rock-salt PbSe [Fm-3m], As on Pb's site
functional: r²SCAN+rVV10
As–Se nearest-neighbour bond length for charge +1: 2.47 Å
Δr(As) from the lattice site, q = +1: 0.44 Å